DFT results

Compound & Symmetry & Case & Theory & Remark & Result & expt. \\
\hline
monoclinic barium lanthanum tantalum oxide (Ba$_{2}$LaTaO$_{6}$) & C2/m, monoclinic & - & WC & - & volume 16.0 A^3/atom & - \\
tetragonal intermetallic PtRuCuAl & P4$_{2}$/mmc, tetragonal & using the PtAgCuAl cell parameters & DFT (PBEsol) & - & phonon resistivity ρ$_{ph}$ perpendicular to c at T = 300 K 49.34 μΩ cm; phonon-limited electrical resistivity ρ$_{c}$ at 300 K 54.37 μΩ cm; electron-phonon coupling constant λ 0.671; mean free path of electrons at 300 K 1.896 nm & - \\
AlB2-type niobium diboride & P6/mmm, hexagonal & - & optB88-vdW & doubtful: it includes the strain energy of another functional's geometry & formation energy -0.67 eV per atom & formation enthalpy -0.853 eV/atom (298 K) \\
trigonal magnesium tin selenide (MgSnSe$_{2}$) & P-3m1, trigonal & - & DFT (r2SCAN) & - & formation energy -0.84 eV per atom & - \\